Simulation summary

formula, symmetry, system, theory, lowest optical phonon at the zone centre (negative if imaginary) [cm⁻¹]
O6 Pb2 Sb1 Sc1, No. 123, -, MACE-MPA-0 (machine-learned potential), -133.6
As1 Ba2 Cl2 Cs1, No. 187, "+2.25% uniaxial strain along [11-20], other dimensions held", MACE-MPA-0 (machine-learned potential), 26.58